Compound; Case; Functional; Remark; Result
gaseous LaH(OiPr)2; name: hydridodiisopropoxolanthanum; G0W0@ωB97X-D3(BJ)//ωB97X-D3(BJ); not checked against measurements; "negative of the energy of occupied level 13 relative to vacuum, counted from the highest, degenerate levels grouped 25.0 eV; negative of the energy of occupied level 14 relative to vacuum, counted from the highest, degenerate levels grouped 25.4 eV; negative of the energy of occupied level 15 relative to vacuum, counted from the highest, degenerate levels grouped 25.5 eV; negative of the energy of occupied level 16 relative to vacuum, counted from the highest, degenerate levels grouped 29.7 eV"
gaseous SiF2(NHMe); name: difluoro(methylamido)silicon; G0W0@ωB97X-D3(BJ)//ωB97X-D3(BJ); not checked against measurements; "negative of the energy of occupied level 13 relative to vacuum, counted from the highest, degenerate levels grouped 22.7 eV; negative of the energy of occupied level 14 relative to vacuum, counted from the highest, degenerate levels grouped 28.1 eV; negative of the energy of occupied level 15 relative to vacuum, counted from the highest, degenerate levels grouped 37.2 eV"
gaseous HfCl4(C2H4); name: tetrachloro(ethylene)hafnium; G0W0@ωB97X-D3(BJ)//ωB97X-D3(BJ); not checked against measurements; "negative of the energy of occupied level 13 relative to vacuum, counted from the highest, degenerate levels grouped 24.9 eV; negative of the energy of occupied level 14 relative to vacuum, counted from the highest, degenerate levels grouped 25.2 eV"
gaseous BH(NEt2); name: (diethylamido)hydridoboron; G0W0@ωB97X-D3(BJ)//ωB97X-D3(BJ); not checked against measurements; "negative of the energy of occupied level 13 relative to vacuum, counted from the highest, degenerate levels grouped 20.0 eV; negative of the energy of occupied level 14 relative to vacuum, counted from the highest, degenerate levels grouped 21.2 eV; negative of the energy of occupied level 15 relative to vacuum, counted from the highest, degenerate levels grouped 23.5 eV; negative of the energy of occupied level 16 relative to vacuum, counted from the highest, degenerate levels grouped 24.7 eV; negative of the energy of occupied level 17 relative to vacuum, counted from the highest, degenerate levels grouped 28.3 eV"